Simulation summary

Within r²SCAN+rVV10, triclinic LiAlMo₂O₈ (P1̄, No. 2) is found to have an E_f of -2.46 eV atom⁻¹.
orthorhombic CeRhZn₂ (Cmcm, No. 63) was studied in DFT-r2SCAN (remark: the magnetic order is undecided), where its magnetic moment per atom equals 0.00 μ_B/atom.
Within DFT-r2SCAN, TmAuW2O8 (P2/c) is found to have a D_calc of 9.30 g/cm3 and a formation energy ΔE_cp relative to the most competing phases of 119 meV atom⁻¹.
Within DFT-r2SCAN, monoclinic Gd(OH)₂Cl (P2₁/m, No. 11) is found to have a bulk modulus K of 55 GPa.
phi-AgIn₂(110) (I4/mcm, No. 140) was studied in DFT-r2SCAN, where its γ_surf equals 0.55 J m⁻².
ullmannite-type BiIrSe was studied in DFT-HSE06, where its calculated direct band gap equals 1.61 eV and its calculated fundamental gap including spin–orbit effects equals 1.03 eV.
Within DFT-HSE06, monoclinic Bi₃AsTe₃ (P2₁/m, No. 11) is found to have a calculated direct band gap of 0.50 eV and a calculated fundamental gap including spin–orbit effects of 0.00 eV.
Within DFT-HSE06, a neutral S vacancy (V_{S}) in tetragonal Ga₂SiS (I4̄2d, No. 122) (in the sulfur-rich limit) is found to have an E_form of 3.66 eV.
Within DFT-r2SCAN, BiNb3O9 (P21/m) is found to have a V/N of 12.9 Å^3/atom.
CdIr2O6 (P-31m) was studied in DFT-r2SCAN, where its D_calc equals 8.90 g/cm3, its formation energy ΔE_cp relative to the most competing phases equals 63 meV atom⁻¹ and its cohesive energy of the solid equals 4.49 eV atom⁻¹.
orthorhombic Sc₃MgAl (Cmcm, No. 63) was studied in DFT-r2SCAN, where its V/N equals 21.8 Å^3/atom.
Ti2NbSi (Cmcm) was studied in DFT-PBEsol, where its shear elastic modulus equals 72 GPa and its Young's modulus of elasticity equals 189 GPa.
ZnMnFe4O8 (F-43m) was studied in DFT-HSE06, where its calculated band gap equals 1.98 eV.
tetragonal TiIn(201) (P4/mmm, No. 123) was studied in DFT-r2SCAN, where its electron work function equals 3.93 eV.
Within DFT-r2SCAN, the (0001) surface of Hf2InC MAX phase (P63/mmc) is found to have a γ_surf of 1.85 J m⁻².
Within DFT-r2SCAN, orthorhombic LaAg₄Ga₂ (Cmmm, No. 65) is found to have a bulk modulus K of 86 GPa.